DFT results

Q: What does hybrid DFT (HSE06) give for defect complex of an oxygen vacancy and an added hydrogen atom near the a-HfO₂/a-InGa₃Zn₂O₈ heterointerface (1.4 Å into the amorphous InGa3Zn2O8 from interface 1) (remark: one site in one model; one charge is only metastable; the glass itself may hold the carrier; the passivant doesn't stay bonded at the defect; includes a wider rearrangement of the stack; its depth differs with its charge; this method missed its lab check)?
A: The (+3/+1) charge transition level above the VBM of amorphous InGa₃Zn₂O₈ is 3.19 eV.

Q: What does hybrid DFT (HSE06) give for defect complex of an oxygen vacancy and an added hydrogen atom near the a-Al₂O₃/a-InGa₃Zn₂O₈ heterointerface (2.6 Å into the amorphous InGa3Zn2O8 from interface 1) (remark: one site in one model; one charge is only metastable; the glass itself may hold the carrier; the passivant doesn't stay bonded at the defect; includes a wider rearrangement of the stack; this method missed its lab check)?
A: The (+3/+2) charge transition level above the VBM of amorphous InGa₃Zn₂O₈ is 3.52 eV.